First-principles data

reactant complex of the gas-phase abstraction Cu(iPr-amd) + OH → Cu(CH3CH(CH3)NC(CH3)NC(CH3)CH3) + H2O, doublet; iPr-amd: N,N'-diisopropylacetamidinate by ωB97X-D3(BJ) → S − ΣS(free reactants) at 298 K, 1 bar -137.6 J/(mol K), r(Cu–O) for the extra bond linking the two reactants 1.78 Å, Mayer bond order of the additional Cu–O bond between the two reactants 1.06, Hirshfeld charge of the first reactant fragment 0.38 e, spin density summed over the first reactant's atoms 0.84
intermediate of the gas-phase protolysis CoCp2 + HI → CoCpI + CpH, doublet, whose only reacting bonds are the old Co-C and the new H-C by ωB97X-D3(BJ) → S − ΣS(free reactants) at 298 K, 1 bar -140.1 J/(mol K), Hirshfeld charge of the first reactant fragment 0.58 e, spin density summed over the first reactant's atoms 0.96